{"formula": "B3 AlP", "case": "Cu(Al)", "xc": "r2SCAN", "remark": "this charge state isn't settled", "closest copper–phosphorus distance, charge state 0 [Å]": 2.29, "Δr(Cu) from the lattice site, q = 0 [Å]": 0.08}